1. SrGa2O4 [P21/c]: DFT (r2SCAN) highest polar longitudinal frequency 783 cm-1